First-principles data

Co2PtNi3Al6 intermetallic, (100) surface slab, approximately 12 Å in thickness, {102}-oriented in the parent tetragonal frame, ruthenium in place of the outermost cobalt | HSE06 | calculated bandgap 0.00 eV
Nb4CrSi3 (I4/mcm), (101) surface, 8.8 Å film | HSE06 | density of electronic states g(E) within roughly 0.2 eV on either side of the Fermi level 0.430 states/eV per atom
Ca2Ga2O5 (Ima2), Cd substituting for Ca, 1 in 8 | HSE06 | unit cell dimension a 14.51 Å | b lattice parameter 5.575 Å | c lattice constant 5.371 Å | mean distance between the dopant and its 7 nearest neighbours 2.442 Å | relative change in volume per atom -0.306 %
CaMgIn intermetallic (P31m), neutral In-site vacancy (V_{In}) (next to 3 Ca and 6 Mg), 27 atoms per supercell | r²SCAN-L | density of electronic states g(E) within roughly 0.4 eV on either side of the Fermi level 0.564 states/eV per atom
Cd4Hg2S3Se3 (Pmm2), Au substituting for Cd (site 4 of 4), 1 in 8 | r²SCAN | unit cell dimension a 4.255 Å | b lattice parameter 4.271 Å | mean distance between the dopant and its 4 nearest neighbours 2.479 Å | relative change in volume per atom -1.149 %
(11-20)-oriented RbNaTeBr6 surface (P312), 14.7 Å thick layer | r²SCAN (remark: doubtful: it includes the strain energy of another functional's geometry) | surface formation energy 0.23 J m⁻²
AlB6N7 (C2), Ga substituting for B (site 3 of 3), 1 in 24 | r²SCAN+SOC (remark: doubtful: it includes the strain energy of another functional's geometry) | energy of substitution 3.18 eV
HgCd2SSe2 (P1) | HSE06 | V/N 27.9 A^3/atom
tin telluride (SnTe5) (P2/m), (1 0 0) slab, 5.5 Å thick layer | optB86b-vdW | ionisation energy 5.69 eV
TiPdZn2 intermetallic (F-43m), (1 1 0) slab, 6.5 Å thick layer | r²SCAN | surface formation energy 1.65 J m⁻²
zinc tungsten nitride (ZnWN2) (P63/mmc) | r²SCAN+SOC | electron effective mass m* 0.46 m_e
GaAl4N2P3 (I-4m2) | HISS | electron effective mass m* 0.21 m_e
TiAu intermetallic, (100) surface slab, ~14 Å thick, outermost Au replaced by Pt | SOGGA | calculated bandgap 0.00 eV
TiNbMo2N4 (P-6m2), (11-20) surface, 4.3 Å film | PBEsol | density of electronic states g(E) within roughly 0.2 eV on either side of the Fermi level 0.734 states/eV per atom
Mg3Sc3CuGe2 (P-62m), (10-10) surface, 18.1 Å film | vdW-DF-C09 | work function Φ 2.87 eV
NiGe (nickel germanide), (10-10) surface slab, ~10 Å thick, outermost Ni replaced by Ru | LDA | density of electronic states g(E) within roughly 0.2 eV on either side of the Fermi level 0.703 states/eV per atom
NiAg2Zn5 intermetallic (I4/mmm) | MACE-MPA-0 (machine-learned potential) (remark: doubtful: it relaxed to a cell whose proportions differ from the given one's by over 8%) | V/N 14.7 A^3/atom
CuBS2 (I-42d), Zr atom occupying a Cu lattice site (Zr_{Cu}), substituted fraction x = 1/10 | r²SCAN | energy of substitution 2.26 eV
VTi3C3N (R3m) | r²SCAN | calculated bandgap 0.00 eV
CdZn5S3Se3 (Cm), neutral S on the Se site (S_{Se}) (site 3 of 3), 36 atoms per supercell | vdW-DF-cx | calculated maximum gap around the Fermi energy 1.542 eV | calculated electronic gap between occupied and empty levels 1.542 eV
InSbSTe2 (Pm) | PET-MAD-S 1.6+D3(BJ) (machine-learned potential) (remark: without LO-TO splitting) | highest Γ-point phonon frequency 260 cm-1
Ca2CdBi2 intermetallic (Cmc21), (0 1 0) slab, 17.5 Å thick layer | r²SCAN | calculated minimum vertical band gap 0.529 eV
Sc3NiAu2 (P-3m1) | PBEsol | density of electronic states g(E) within roughly 0.4 eV on either side of the Fermi level 0.782 states/eV per atom
Sn4SeTe3 (P2/c), Sb atom occupying a Se lattice site (Sb_{Se}), substituted fraction x = 1/4 | LDA (remark: doubtful) | energy of substitution 0.85 eV